[DFT-PBEsol] Mg₂MoInO₆ [R3], (0001) in-plane biaxial strain of +1%: highest spin moment of any atom = 0.469 Bohr magnetons, ΔE vs. the undeformed cell = 1.817 meV atom⁻¹, mean in-plane stress σ_∥ (positive = tensile) = 2.992 GPa